Calculations on a sheet of GeSb2SeTe3 (-1% uniaxial strain along a shortest lattice vector) with HSE06 (remark: doubtful: the k-points may have missed a band edge, or a crossing of bands) yield a valence band maximum below the vacuum level of 5.07 eV.
With PBE, we obtain for BC2N in P2221 (remark: without LO-TO splitting) a highest-frequency Γ mode without LO–TO splitting of 1225 cm^-1.
With r2SCAN, we obtain for a sheet of ZrPtSe2Te2 (remark: doubtful) an electron affinity (EA) of 4.58 eV.
With PET-OMAD-S (machine-learned potential), we obtain for ordered Zn3Sn0.5Ge0.5 in Pmm2 a softest optical mode frequency at q = 0 (negative if unstable) of -55.83 cm^-1.
Calculations on YSc3InN5 in R3m with r2SCAN yield a softest optical mode frequency at q = 0 (negative if unstable) of 90.94 cm^-1, an average high-frequency dielectric constant of 8.906 and an orientationally averaged refractive index in the long-wavelength limit of 2.984.
Calculations on TiFePb in P-62m (P = 2 GPa) with PW91 yield a near-E_F spin polarization of -36.97 %.
With r²SCAN+rVV10, we obtain for ordered Si0.5Ge2.5C in P3m1 a mean atomic volume of 18.1 Å³/atom.
With r2SCAN, we obtain for TiTaC2 in P2/m a min. Ti–1NN distance of 2.164 angstrom and a maximum first-shell bond length around titanium of 2.225 angstrom.
With PBE+rVV10L, we obtain for TaMoS3Se in P3m1 (remark: doubtful: it includes the strain energy of another functional's geometry) a heat of formation of -0.96 eV atom⁻¹.
With RPBE, we obtain for Na2PO8Cl in P3 (under uniaxial strain of +3% in the [0001] direction) (remark: doubtful: it relaxed to a cell whose proportions differ from the given one's by over 8%) a mean atomic volume of 23.9 Å³/atom.
Calculations on CuAu-ordered GaSb0.5As0.5 with r2SCAN yield a calculated band-gap energy of 0.23 eV. In experiments on GaSb0.5As0.5 (alloy, F-43m), the band gap is 0.81 eV.
Calculations on LiMg6InO8 in P4/mmm (-0.75% equibiaxial strain in (110)) with LAK (remark: doubtful: it includes the strain energy of another functional's geometry) yield a strain energy of -1.148 meV/atom.